Calculated properties

We ran r2SCAN+rVV10 on La2PtGe (P21/m) and found that its net magnetic moment is 0.0 μB per atom.
We ran HSE06 on LaAsO4 (I41/a) and found that its volume is 13 Å³ per atom.
When post-perovskite calcium iridate is calculated with r2SCAN, the shear modulus is 82 GPa and the Young's modulus is 214 GPa.
When Cu24CrSn3W4S32 (I-42m) is calculated with r2SCAN, the volume is 19 Å³ per atom.
We ran r2SCAN on ScGaN2 (Pmc21) and found that its formation energy is -1.2 eV per atom.
When Al₂PtMg (Cmcm, #63) is calculated with r2SCAN, the shear modulus is 47 GPa and the Young's modulus is 124 GPa.
When rhombohedral potassium metaniobate (R3m, #160) is calculated with G0W0 from r2SCAN (with r2SCAN's spin-orbit coupling added), the calculated least direct gap by G0W0 with spin-orbit coupling is 4.85 eV and the calculated excess of the least direct gap over the band gap by G0W0 with spin-orbit coupling is 0.93 eV.
When Zn2TiO4 (Pnma) is calculated with r2SCAN, the density is 4.25 g/cm³, the energy above competing phases is 82 meV/atom and the cohesive energy is 5.00 eV/atom. In the lab, Zn2TiO4 (spinel, Fd-3m) shows a density of 5.12 g/cm³.
We ran r2SCAN on NiCaSb₂ (P4/nmm, #129) and found that its energy of the cheapest swap of two unlike atoms is 1.50 eV.
We ran r2SCAN+rVV10 on a (411) slab of CdAs₂ (cadmium diarsenide) (I4₁22, #98) and found that its semilocal ionisation energy is 5.13 eV and its semilocal electron affinity is 4.51 eV.
When cubic spinel zinc aluminum sulfide is calculated with the study of doping limits (r2SCAN, against HSE06's band edges), the n-type doping limit below the conduction-band bottom is 0.33 eV and the p-type doping limit above the valence-band top is 1.09 eV.
When the (110) surface of MnAu8 (I4/mmm) is calculated with r2SCAN, the adsorption energy of H by r2SCAN is 0.11 eV, the adsorption energy of O by r2SCAN is 2.11 eV and the adsorption energy of H less that of O by r2SCAN is -2.00 eV.
We ran r2SCAN+rVV10 on BaLu2Se4 (Pnma) and found that its binding energy of a hydrogen-like donor is 42.3 meV, its orbital radius of a hydrogen-like donor is 12.1 Å and its static permittivity that screens a point charge is 14.0.
We ran a search for hops corrected in HSE06 (with a learned potential, which alone relaxed some or all structures) on scheelite SrWO4 (I41/a) and found that its migration barrier for interstitial H along the easiest path, by HSE06 is 0.269 eV.
We ran r2SCAN on the (210) surface of MnFeGa (Pnma) (remark: on (210), O next to Mn, H to Fe) and found that its barrier to splitting adsorbed H2O in r2SCAN is 0.56 eV, its barrier to splitting gaseous H2O in r2SCAN is 0.03 eV and its transition-state energy for splitting H2O in r2SCAN is 0.028 eV.
We ran r2SCAN on the (011) surface of CeMoN2 (Pnma) and found that its surface energy is 1.8 J/m².